Computed values

r²SCAN+rVV10 gives Cl1 Cs1 K2 O1 (space group P4/mmm, no. 123) a mean electron effective mass of 0.45 m_e.

DFT (r2SCAN) gives Pb4Zn2Si3O11(SO4) (space group P21) a mean electron effective mass of 1.50 m_e.

r²SCAN+rVV10 gives BaH2At (space group Fmmm) a mean electron effective mass of 0.63 m_e.

DFT (r2SCAN) gives Ag1 B2 O16 S4 (space group P-1, no. 2) a mean electron effective mass of 17.00 m_e.

r²SCAN+rVV10 gives RbSb3Se5 (space group P21/c) a mean electron effective mass of 0.56 m_e.

DFT (r2SCAN) predicts that Ca1 H1 Sb1 Zn1 (space group P3m1, no. 156) has a mean electron effective mass of 0.26 m_e.

r²SCAN+rVV10 gives Rb2K2CdAs2 (space group R-3m) a mean electron effective mass of 0.27 m_e.

DFT (r2SCAN) gives TlIrF6 (space group R-3) a mean electron effective mass of 3.70 m_e.

DFT (r2SCAN) gives Ca1 Cs4 F12 Zn3 (space group R-3m, no. 166) a mean electron effective mass of 0.51 m_e.

r²SCAN+rVV10 predicts that Cl6 Hg1 In1 K1 (space group P-31c, no. 163) has a mean electron effective mass of 0.66 m_e.

r²SCAN+rVV10 gives K2TiAt6 (space group Fm-3m) a mean electron effective mass of 1.60 m_e.

DFT (r2SCAN) predicts that ordered Cd0.2Zn0.8Se (space group P3m1, no. 156) has a mean electron effective mass of 0.14 m_e.